Simulation summary

Q: What does OFR2 give for BeAu2F4 (I-42m)?
A: The V/N is 14.1 A^3/atom.

Q: What does DFT-r2SCAN give for CdSn₄Se₅ (I4/m) (remark: doubtful: the cells may differ in a second way, such as a distortion that only some of them made, so their differences needn't come from the stated change)?
A: The V/N is 26.6 A^3/atom.

Task: estimate the DFT-r2SCAN result for Pb₅SnSe₆ (P-3m1) (+3% [0001] uniaxial strain).
Answer: V/N 29.4 A^3/atom

Q: What does MACE-MPA-0 (machine-learned potential) give for Fe5Ga7 (I4mm)?
A: The V/N is 15.4 A^3/atom.